Crystal  System  Functional  Remark  Unit-cell parameter a [Å]  Cell length b [Å]  Unit-cell dimension along the c axis [Å]
vacancy-compensated Sc-doped Pca2₁ ZrO2, Sc on 6.25% of cation sites and vacancies on 1.56% of O sites  (111) film at -2% biaxial strain, one quasi-random Zr30Sc2O63 cell  DFT-PBEsol  not checked against measurements  5.198  5.011  5.059